Simulation summary

CdHgMg2Se4(11-20) surface (space group P3m1, trigonal), 10.7 Å thick film by GGA-PBEsol → surface energy 0.3 J/m²
Cd5STe4(11-20) surface (space group R3m, rhombohedral), 6.8 Å thick film by SevenNet-0 (machine-learned potential) → surface energy 0.2 J/m²
BaPdIn (space group C2/m), (110) surface, 8.8 Å film by TM → density of states within about 0.2 eV of the Fermi level 0.667 states/eV per atom
LaYAsSb (space group R3m), (11-20) surface, 4.3 Å film by r²SCAN → mean distance to the nearest neighbour 2.827 Å, distance between the film's outermost nuclei 2.688 Å, shortest distance between two atoms 2.731 Å